Q: What does r2SCAN meta-GGA give for As1 Cl1 Eu2 (R3̄m, no. 166)?
A: The G is 24 GPa and the elastic modulus (E) is 58 GPa.

Q: What does r²SCAN+rVV10 give for In3 Se4 (Fd3̄m, no. 227)?
A: The bulk modulus is 56 GPa.

Task: estimate the r²SCAN+U result for gamma-Ni₂SiO₄.
Answer: G 110 GPa and elastic modulus (E) 283 GPa
In the lab, it shows a shear modulus of 106 GPa (spinel, single crystal, 298 K).

Task: estimate the r2SCAN meta-GGA result for N2 Sc1 Ti2 (Immm, no. 71).
Answer: plasma frequency anisotropy ω_p,mid/ω_p,max along the principal axes 0.89, solar-weighted absorptance of a planar surface 50 %, daylight transmittance at a film thickness of 10 nm 33 %, negative of the ratio of the real to the imaginary part of the permittivity at 633 nm 0.00, reflectance at 633 nm 44 % and polarization contrast in reflectance at 633 nm 17 points